DFT results

r²SCAN-D4//ωB97X-D3(BJ) run on gaseous AsH2(OtBu), name: (tert-butoxy)arsine (remark: not checked against measurements) finished: vertical IP = 9.28 eV
B2GP-PLYP-D3(BJ)//ωB97X-D3(BJ) run on gas-phase dissociative electron attachment e⁻ + AlMe2(iBu) → AlMe(iBu) + CH3⁻ (remark: not checked against measurements) finished: minimum energy thermochemically required for the reaction at 0 K = 3.50 eV
LAK on r²SCAN geometries run on In-Ga-Zn oxide (amorphous, 1:1:4 metal atomic ratio), O atom (bonded to 1 In and 3 Zn; 3.06 Å from the defect) at an O vacancy (charge 0; the missing O was bonded to 4 Zn; nearest metals Zn at 1.5 Å, Zn at 1.8 Å, Zn at 1.9 Å, Zn at 2.8 Å and Zn at 3.3 Å) (remark: such values missed their lab check; a learned potential made the glass) finished: ¹⁷O QCC (C_Q) = -1.94 MHz
r²SCAN+rVV10 run on a 4-atom In cluster on Ru(0001), with a quarter layer of O in hcp hollows (2×2), unreacted with the surface (remark: this method missed its lab check; the slab's magnetism may be an artefact) finished: energy of the heaped or upright form less the flat-lying form = 0.62 eV